{"compound": "RhBi17Y6O36", "space_group": "No. 1", "method": "r2SCAN", "volume [Å³ per atom]": 17.0}
{"compound": "(001)-oriented Al4Ag4Sc3 surface", "space_group": "No. 71", "method": "r2SCAN", "surface energy [J/m²]": 1.35}
{"compound": "TcIn7Ag8Te8Se8", "space_group": "No. 5", "method": "HSEsol", "computed band gap [eV]": 0.80}
{"compound": "ZrHf2N", "space_group": "No. 15", "method": "r2SCAN", "bulk modulus [GPa]": 153}
{"compound": "CrRh2Te4", "space_group": "C2/m", "method": "r2SCAN", "magnetic moment [μB per atom]": 0.00}
{"compound": "(310)-oriented Sc4Sb3 surface", "space_group": "No. 220", "system": "slab: large", "method": "RPBE", "adsorption energy of O by RPBE [eV]": -3.45}
{"compound": "Mo2AlO6", "space_group": "No. 136", "method": "HSE06", "magnetic moment [μB per atom]": 0.00}
{"compound": "Dy2CdTe4", "space_group": "Fd-3m", "method": "r2SCAN", "energy of the cheapest swap of two unlike atoms [eV]": 1.46}
{"compound": "(010)-oriented InRb3Sb2 surface", "space_group": "No. 72", "method": "r2SCAN+rVV10", "ionization energy [eV]": 2.55}
{"compound": "PtNiCeGe2", "space_group": "No. 11", "method": "r2SCAN", "density [g/cm³]": 9.96, "energy above competing phases [meV/atom]": 16, "cohesive energy [eV/atom]": 5.25, "states at Fermi level [per eV per atom]": 0.62}
{"compound": "Mo2TeSe3", "space_group": "No. 64", "method": "the study of doping limits (r2SCAN+rVV10, against HSE06's band edges)", "n-type doping limit below the conduction-band bottom [eV]": -0.92}
{"compound": "(01-15)-oriented Ni4MgO8 surface", "space_group": "No. 166", "method": "r2SCAN+U", "surface energy [J/m²]": 1.21}
{"compound": "(100)-oriented GaCo5Mn6 surface", "space_group": "No. 65", "method": "r2SCAN", "surface energy [J/m²]": 2.17}
{"compound": "Ba6AgP2", "space_group": "P-31m", "method": "r2SCAN", "shear modulus [GPa]": 5, "Young's modulus [GPa]": 14}
{"compound": "TiHfO4", "space_group": "No. 18", "method": "a search for hops corrected in HSE06 (with a learned potential, which alone relaxed some or all structures)", "remark": "here with no correction for the supercell's size", "migration barrier for O by vacancies along the easiest path, by HSE06 [eV]": 1.30}
{"compound": "Bi3La4Br", "space_group": "No. 139", "method": "r2SCAN+rVV10", "density [g/cm³]": 7.55, "energy above competing phases [meV/atom]": 27, "cohesive energy [eV/atom]": 4.63, "states at Fermi level [per eV per atom]": 0.45}
{"compound": "Pa2Pb2O7", "space_group": "No. 227", "method": "HSE06", "computed band gap [eV]": 2.74}
{"compound": "Cr7TcN16", "space_group": "P-6m2", "method": "r2SCAN", "density [g/cm³]": 5.91, "cohesive energy [eV/atom]": 4.75, "states at Fermi level [per eV per atom]": 0.093}
{"compound": "(101)-oriented Co2Fe8Si surface", "space_group": "No. 12", "method": "r2SCAN", "work function [eV]": 3.97}
{"compound": "GdNaS2", "space_group": "No. 166", "method": "r2SCAN", "shear modulus [GPa]": 32, "Young's modulus [GPa]": 78}
{"compound": "Nb3Ta2C4", "space_group": "No. 12", "method": "PBEsol", "volume [Å³ per atom]": 12.0}
{"compound": "Al3Rh2La", "space_group": "No. 63", "method": "r2SCAN", "density [g/cm³]": 6.39, "energy above competing phases [meV/atom]": 28, "cohesive energy [eV/atom]": 5.18, "states at Fermi level [per eV per atom]": 0.45}
{"compound": "LiMgSb", "space_group": "P63mc", "method": "r2SCAN+rVV10", "formation energy [eV per atom]": -0.61}
{"compound": "Cd8Mg8O15S", "space_group": "No. 1", "method": "r2SCANh", "magnetic moment [μB per atom]": 0.00}